Crystal & Symmetry & Case & Theory & Remark & Result \\
\hline
K5LiSe3 & P-62m, no. 189 & pressure: 2 GPa & PBE & - & unit-cell edge length a 8.519 angstrom; lattice constant c 4.541 angstrom; density 2.556 g/cc; mean nearest-neighbour distance 2.886 angstrom; shortest Se–neighbor distance in the first coordination shell 2.466 angstrom; first-shell Se bond distance (max.) 2.466 angstrom \\
ZrSn3S8 & R-3m, no. 166 & - & PBEsol & - & cell volume per atom 23.1 Å³ per atom \\
ordered GaTe0.5Se0.5 & P-6m2, no. 187 & -1% strain applied along the [11-20] axis & PBE+D3(BJ) & - & energy difference ΔE with respect to the unstrained lattice 0.746 meV per atom; uniaxial stress (tension positive) -0.761 GPa \\
wilkmanite (Ni3Se4) & C2/m & - & PBE & - & average DOS within approximately ±0.2 eV of the Fermi level 0.543 states/eV per atom \\
Ta4Co7Cu & C2/m, no. 12 & - & r2SCAN & - & theoretical bandgap energy 0.00 eV \\
W4Se3Te5 & Pm & +0.5% biaxial strain in the (001) plane & LDA & - & average DOS within approximately ±0.4 eV of the Fermi level 0.272 states/eV per atom \\
Hf3Zr3AlGe & R-3 & - & SevenNet-l3i5 (machine-learned potential) & - & elastic modulus C44 50.26 GPa; Poisson's ratio (Hill) 0.342; longitudinal sound speed in the polycrystalline material 4.112 km/s; polycrystalline transverse sound velocity 2.013 km/s; θD^el 247.3 K \\
MgCd2ZnS4 & P3m1 & P3m1 order with 20% unlike pairs & HSE06@PBE & - & theoretical bandgap energy 2.45 eV \\
TaZrW2 & P2/m, no. 10 & - & PBEsol & - & density 15.43 g/cc; mean nearest-neighbour distance 2.792 angstrom; unit-cell edge length a 2.822 angstrom; unit-cell parameter b 4.555 angstrom; lattice constant c 5.430 angstrom; angle between the a and c axes of the conventional cell 99.36 degrees \\
TiCoNi2Al2 & Amm2, no. 38 & - & r2SCAN & - & first-shell Ti bond distance (max.) 3.115 angstrom \\
ScInN2 & R-3m & +2.4% uniaxial strain along [1-100], other dimensions held & PBE & without LO-TO splitting & highest phonon wavenumber at q = 0 (without LO–TO splitting) 545 1/cm \\
Hf3As4 & I-43d, no. 220 & - & MS2 & - & theoretical bandgap energy 0.00 eV \\
Ga5AlP5As & Cm, no. 8 & pressure: 0.5 GPa & PBE & - & cell volume per atom 21.7 Å³ per atom \\
ordered Sn0.25Si0.25Ge0.5 & R3m, no. 160 & (0001) biaxial strain, ε = +1% & SevenNet-l3i5 (machine-learned potential) & - & cell volume per atom 25.5 Å³ per atom \\
ordered CdS0.5Se0.5 & R-3m, no. 166 & - & LDA & doubtful: it includes the strain energy of another functional's geometry & E_f -0.57 eV per atom \\
InAlPAs & P-4m2, no. 115 & - & PET-MAD-S 1.6 (machine-learned potential) & - & cell volume per atom 24.3 Å³ per atom \\
InSbSTe2 & R3m, no. 160 & - & r2SCAN+rVV10+SOC & without LO-TO splitting & highest phonon wavenumber at q = 0 (without LO–TO splitting) 222 1/cm \\
MgSnO2 & P21/m, no. 11 & - & r2SCAN+D3(BJ) & - & shortest Mg–neighbor distance in the first coordination shell 1.979 angstrom; first-shell Mg bond distance (max.) 2.003 angstrom \\
ordered In0.5Ga0.5N & R-3m, no. 166 & - & PBEsol & doubtful & one-third of the trace of the high-frequency dielectric tensor 9.680; directionally averaged long-wavelength refractive index 3.111 \\
TaNbAsP & Imm2, no. 44 & (100) biaxial strain, ε = -0.8% & PBEsol & - & cell volume per atom 16.1 Å³ per atom \\
CoPtNi & Imm2, no. 44 & - & PBE & - & average DOS within approximately ±0.2 eV of the Fermi level 0.916 states/eV per atom; ⟨vF⟩ 3.358 10⁵ m/s; spin polarization near EF -61.24 %; largest atomic spin magnetic moment 1.923 μ_B \\
GeSiN2O & Cm & -1.5% biaxial strain in the (001) plane & PBE & - & unit-cell edge length a 5.602 angstrom; unit-cell parameter b 9.061 angstrom; lattice constant c 5.065 angstrom; density 3.739 g/cc; mean nearest-neighbour distance 1.724 angstrom; shortest Si–neighbor distance in the first coordination shell 1.647 angstrom \\
KCdSb & P4/nmm & -1.5% uniaxial strain along [110] & SevenNet-0+D3(BJ) (machine-learned potential) & - & lowest ω_opt(Γ) (< 0 if imaginary) 33.70 1/cm \\
Ti5NbN6 & P-3m1, no. 164 & - & SevenNet-0 (machine-learned potential) & - & shear modulus (VRH average) 122.8 GPa; E_VRH 321.4 GPa; elastic modulus C11 442.4 GPa; elastic modulus C12 178.0 GPa; elastic modulus C13 226.4 GPa; elastic modulus C33 374.2 GPa \\